DFT results

formula  symmetry  theory  g(EF) [per eV per atom]
HfNiAs  P-6m2, hexagonal  r2SCAN meta-GGA  0.59